First-principles data

When Zn2EuSb2 (P-3m1) (external pressure of 6 GPa) is calculated with r2SCAN, the largest single-site spin moment (m_max) is 6.830 μ_B.
When CoMnOS (Cm) (-1% strain applied along the [010] axis) is calculated with PBE+D2, the largest single-site spin moment (m_max) is 3.604 μ_B.
We ran r2SCAN on VCuOF4 (P21/c) and found that its largest single-site spin moment (m_max) is 0.890 μ_B.
When Co4FeMgO8 (I-4m2) is calculated with PBE+U, the largest single-site spin moment (m_max) is 3.690 μ_B.